Crystal & System & Theory & Remark & Result \\
\hline
interstitial H near the interface of ZrO2/SiO2 on Si(001) & 6.5 Å into the Si from interface 1, the upper (001) face of Si against SiO2, bonded to 2 Si at charge +1, bonded to 1 Si at charge -1, Fermi level at the VBM of Si, against H2 molecules & DFT (r2SCAN) & one site in one model; its depth differs with its charge; not checked against measurements & E$_{form}$(q = -1) 2.15 eV \\
F on O's site in amorphous In-Ga-Zn oxide (In:Ga:Zn = 2:3:1) & at an O site originally bonded to Ga at 1.86 Å, Zn at 2.05 Å, In at 2.10 Å, In at 2.30 Å, Fermi level at the conduction band minimum, against ½F2 and ½O2 & HSE06 (relaxed in HSE06) & a learned potential made the glass; not checked against measurements; one site in one model & E$_{form}$, charge state +1 -0.86 eV \\
interstitial O near the interface of amorphous SiO2 on amorphous InGaZnO4 (model 2) & 4.0 Å into the amorphous InGaZnO4 from interface 2, bonded to 2 In + 1 Zn at charge +1, bonded to 2 In + 1 Zn at charge -2, Fermi level at the VBM of amorphous InGaZnO4, against O2 molecules & HISS & one site in one model; the defect moves or rebonds away from this site; not checked against measurements & E$_{form}$(q = +1) -1.15 eV; E$_{form}$(q = 0) 0.52 eV \\
an In vacancy near the interface of Al2O3 on In0.5Ga0.5As(110) & 2.6 Å into the In0.5Ga0.5As from interface 2, the lower (110) face of In0.5Ga0.5As against Al2O3, at a site bonded to 4 As, Fermi level at the VBM of In0.5Ga0.5As, against tetragonal In & DFT (r2SCAN) & one site in one model; includes a wider rearrangement of the stack; the defect moves or rebonds away from this site; not converged with the cell's size; an unsure charge correction; not checked against measurements & E$_{form}$(q = -1) 1.16 eV \\
Cl_i near the a-Al$_{2}$O$_{3}$/a-InGaZnO$_{4}$ interface & 0.9 Å into the amorphous InGaZnO4 from interface 1, bonded to 1 Ga + 1 Zn at charge +1, bonded to 1 Ga + 1 Zn at charge -1, Fermi level at the VBM of amorphous InGaZnO4, against Cl2 molecules & hybrid DFT (HSE06) & one site in one model; includes a wider rearrangement of the stack; the defect moves or rebonds away from this site; not converged with the cell's size; not checked against measurements & E$_{form}$(q = -1) 1.56 eV \\
Ni(CO) adsorbed on silicon-terminated NiSi$_{2}$(111) after deposition of 10.4 at./nm² of silicon & 1.15 nm² cell & r²SCAN+rVV10//rev-vdW-DF2 & the same calculation in rev-vdW-DF2 missed its lab check on clean surfaces & formation energy ΔE$_{f}$ with respect to solid nickel and gaseous CH$_{4}$, H$_{2}$O and H$_{2}$ 1.63 eV; ΔE$_{ads}$ relative to the clean surface (positive = weaker adsorption) 0.49 eV \\
HCO adsorbed on Mo(110) precovered with 6.2 I per nm² & 1.12 nm² cell & optB88-vdW//rev-vdW-DF2 & the same calculation in rev-vdW-DF2 missed its lab check on clean surfaces & formation energy w.r.t. CH$_{4}$(g) + H$_{2}$O(g) + H$_{2}$(g) 0.91 eV; ΔE$_{ads}$ relative to the clean surface (positive = weaker adsorption) 0.75 eV \\
atomic H on CH$_{3}$C-precovered Ir(111) (5.0 CH$_{3}$C/nm²) & 1.61 nm² cell & optB88-vdW//rev-vdW-DF2 & the same calculation in rev-vdW-DF2 missed its lab check on clean surfaces & formation energy referenced to gas-phase H$_{2}$ -0.42 eV \\
CC(O)O on the (100) surface of rhodium & - & optB88-vdW//rev-vdW-DF2 & the same calculation in rev-vdW-DF2 missed its lab check & formation energy w.r.t. CH$_{4}$(g) + H$_{2}$O(g) + H$_{2}$(g) 3.06 eV \\
Ni(CH2CHCH2)Cp adsorbed on Al/Ni-terminated NiAl(110) precovered with 2.1 CH3CH(CH2)CH3 per nm² & 0.94 nm² cell & optB88-vdW//rev-vdW-DF2 & the same calculation in rev-vdW-DF2 missed its lab check on clean surfaces & formation energy with respect to gas-phase allyl(cyclopentadienyl)nickel -0.89 eV; ΔE$_{ads}$ relative to the clean surface (positive = weaker adsorption) -0.19 eV \\
Ti(C$_{6}$H$_{6}$) on Si/Ti-terminated Ti$_{5}$Si$_{3}$(0001) & - & rev-vdW-DF2 & this method missed its lab check; the program warned about an electronic state & formation energy, ΔE$_{form}$, using solid Ti, CH$_{4}$ gas and H$_{2}$ gas as references 4.05 eV \\
H_i near a-SiO$_{2}$ on β-Ga$_{2}$O$_{3}$($\bar{2}$01) & 1.6 Å into the amorphous SiO2 from interface 2, bonded to 1 O at charge +1, bonded to 1 Ga at charge -1, Fermi level at the VBM of β-Ga2O3, against H2 molecules & hybrid DFT (HSE06) & one site in one model; its depth differs with its charge; not checked against measurements & E$_{form}$(q = +1) -4.23 eV \\
SiH$_{2}$Cl on CH$_{3}$-covered, Si-terminated TaSi$_{2}$(10$\bar{1}$2) (CH$_{3}$ coverage 7.9 nm⁻²) & 1.53 nm² cell & rev-vdW-DF2 & this method missed its lab check on clean surfaces; the surface itself rearranges; the layer has a lower arrangement that the search missed & formation energy w.r.t. SiH$_{4}$(g) + HCl(g) + H$_{2}$(g) -1.49 eV; ΔE$_{ads}$ relative to the clean surface (positive = weaker adsorption) 0.27 eV \\
O_i near the a-Al$_{2}$O$_{3}$/a-InGa$_{3}$Zn$_{2}$O$_{8}$ interface & 2.9 Å into the amorphous Al2O3 from interface 2, bonded to 4 Al at charge +2, bonded to 3 Al at charge -2, Fermi level at the VBM of amorphous InGa3Zn2O8, against O2 molecules & HISS & one site in one model; the defect moves or rebonds away from this site; its depth differs with its charge; not checked against measurements & E$_{form}$(q = -1) 3.71 eV \\
V_Al near the Si$_{3}$N$_{4}$/Al$_{0.25}$Ga$_{0.75}$N interface on the polar faces of Al$_{0.25}$Ga$_{0.75}$N & 5.8 Å into the Al0.25Ga0.75N from interface 1, the metal face, (0001), of Al0.25Ga0.75N against Si3N4, at a site bonded to 4 N, Fermi level at the VBM of Al0.25Ga0.75N, against fcc Al & HISS & one site in one model; a hybrid's energy for a metal is a doubtful reference; not checked against measurements & E$_{form}$(q = 0) 10.03 eV; E$_{form}$(q = -1) 11.88 eV; E$_{form}$(q = -2) 14.03 eV \\
H_i in a-In-Ga-Sn-O (In:Ga:Sn = 4:1:1) & mean over sites, Fermi level at the conduction band minimum, against ½H2 & DD-PBE0 & a learned potential made the glass; not checked against measurements & E$_{form}$, charge state +1 -0.92 eV; ΔE$_{f}$ for q = -1, considering only hydridic H for q = -1 1.21 eV \\